{"formula": "InGaZnO4 (amorphous, low density, 5.24 g/cm³)", "case": "O atom (neighbours Ga at 1.80 Å (which has 4 O), Zn at 1.92 Å (4 O), Zn at 1.92 Å (4 O)), quenched sample no. 8, free of defects, convolved with a 1 eV broadening function, energies calibrated on the observed peak of ZnO", "xc": "LAK with a full core hole on r2SCAN geometries", "remark": "such values missed their lab check; a learned potential made the glass", "O K-edge absorption threshold (taken at a cross-section of 0.25 Mb) [eV]": 532.06, "normalized first moment of the O K-edge XAS spectrum over 528–548 eV [eV]": 538.77, "energy of the 1st of 4 peaks in the oxygen K-edge X-ray absorption spectrum [eV]": 533.7, "energy of the 2nd of 4 peaks in the O K-edge XANES [eV]": 535.8, "energy position of peak 3 of 4 in the O K-edge absorption spectrum [eV]": 539.2, "O K-edge NEXAFS peak position (4th of 4) [eV]": 542.3}